Simulation summary

When tetraarsenic triselenide (space group R-3m, no. 166) is calculated with vdW-DF-cx, the G_VRH is 30.81 GPa, the polycrystalline Young's modulus (Hill) is 77.33 GPa, the c11 is 115.5 GPa, the c12 is 36.43 GPa, the c13 is 36.62 GPa and the c33 is 54.78 GPa.
We ran PET-MAD-S 1.6+D3(BJ) (machine-learned potential) on Sr2ScAgF8 (space group I4/mmm, no. 139) and found that its G_VRH is 36.31 GPa, its polycrystalline Young's modulus (Hill) is 95.65 GPa, its c11 is 133.3 GPa, its c12 is 65.14 GPa, its c13 is 55.19 GPa and its c33 is 168.7 GPa.
We ran DFT (PBEsol) on YAg4Ga (space group F-43m, no. 216) and found that its G_VRH is 37.64 GPa, its polycrystalline Young's modulus (Hill) is 100.2 GPa, its c11 is 133.7 GPa, its c12 is 80.82 GPa, its c44 is 47.71 GPa and its Hill-averaged Poisson ratio is 0.330.
When Nb2MoRu (space group P4/mmm) is calculated with PET-OMAD-S (machine-learned potential), the G_VRH is 87.80 GPa, the polycrystalline Young's modulus (Hill) is 232.8 GPa, the c11 is 333.1 GPa, the c12 is 183.1 GPa, the c13 is 150.6 GPa and the c33 is 367.5 GPa.
We ran PET-OMAD-S (machine-learned potential) on ordered Sn0.375Ge0.375Si0.25 (space group R3m, no. 160) and found that its G_VRH is 20.64 GPa, its polycrystalline Young's modulus (Hill) is 55.00 GPa, its c11 is 84.69 GPa, its c12 is 35.33 GPa, its c13 is 37.43 GPa and its c33 is 105.9 GPa.
When In2Ga2SSe3 (space group Cm) is calculated with rVV10, the G_VRH is 15.90 GPa, the polycrystalline Young's modulus (Hill) is 40.50 GPa and the Hill-averaged Poisson ratio is 0.274.
When La2YSnN (space group P4/mmm, no. 123) is calculated with PET-OMAD-S (machine-learned potential), the G_VRH is 25.03 GPa, the polycrystalline Young's modulus (Hill) is 67.35 GPa, the c11 is 127.7 GPa, the c12 is 23.19 GPa, the c13 is 56.93 GPa and the c33 is 132.4 GPa.
We ran PET-MAD-S 1.6 (machine-learned potential) on BaCF (space group C2/m) and found that its G_VRH is 19.91 GPa, its polycrystalline Young's modulus (Hill) is 52.45 GPa, its Hill-averaged Poisson ratio is 0.317, its longitudinal acoustic velocity (polycrystalline average) is 4.145 km/s, its speed of sound (shear waves, polycrystal) is 2.144 km/s and its Debye temperature ΘD from the average sound velocity is 256.9 K.